When IrH(CO)4 + CH3OH → Ir(CH3O)(CO)4 + H2 (gas-phase protonolysis) is calculated with ωB97X-D3(BJ), the length of the reacting Ir–H bond in the first reactant is 1.62 Å, the Mayer bond order in reactant 1 of the Ir–H bond involved in the reaction is 0.76, the Hirshfeld charge of Ir in the first reactant is -0.02 e, the internuclear distance of the reacting H–O bond in the second reactant is 0.96 Å and the Mayer's bond order for the reacting hydrogen-oxygen bond in the second-listed reactant is 0.98.
We ran ωB97X-D3(BJ) on the vapor-phase conversion of IrF6 and AlH3 into IrHF5 and AlH2F by exchange of ligands and found that its length of the newly formed Ir–H bond in the first product is 1.59 Å, its Mayer bond order of the new Ir-H bond in the first product is 0.88, its Hirshfeld charge of Ir in the first product is 0.77 e, its length of the newly formed Al–F bond in the second product is 1.66 Å, its Mayer bond order between the newly bonded Al and F atoms in the second product is 1.08 and its Hirshfeld charge of the aluminum atom in the second product is 0.61 e.
We ran ωB97X-D3(BJ) on gaseous IrH(CO)4⁺ (doublet, cation of: tetracarbonylhydridoiridium) and found that its Ir-H internuclear distance is 1.602 Å, its minimum center–ligand bond length r(Ir–C) is 1.983 Å, its longest centre–ligand distance r_max(Ir–C) is 2.058 Å, its smallest C–Ir–C bond angle is 95 °, its maximum C–Ir–C valence angle is 161 ° and its minimum C-Ir-H angle is 84 °.
We ran ωB97X-D3(BJ) on gaseous IrH⁺ (quartet, cation of: iridium monohydride) and found that its Ir-H internuclear distance is 1.557 Å.
When the gas-phase ligand exchange Ir(MeCp)(chd) + AlH3 → IrH(chd) + AlH2(MeCp) (chd: 1,3-cyclohexadiene) is calculated with ωB97X-D3(BJ), the length of the newly formed Ir–H bond in the first product is 1.66 Å, the Mayer bond order of the new Ir-H bond in the first product is 0.94, the Hirshfeld charge of Ir in the first product is 0.11 e, the length of the newly formed Al–C bond in the second product is 2.22 Å, the Mayer bond order between the newly bonded Al and C atoms in the second product is 1.86 and the Hirshfeld charge of the aluminum atom in the second product is 0.39 e.
We ran ωB97X-D3(BJ) on the transition state for formation of Ir(SiH3)(CO)4 and H2 from IrH(CO)4 and SiH4 by homogeneous vapor-phase silylation (on the singlet surface) and found that its length of the breaking Ir–H bond is 1.73 Å, its Mayer bond order of the breaking Ir–H bond is 0.48, its length of the breaking H–Si bond is 1.67 Å, its Mayer bond order of the breaking H–Si bond is 0.59, its Ir-Si distance (forming bond) is 2.59 Å and its Mayer bond index for the forming Ir-Si bond is 0.50.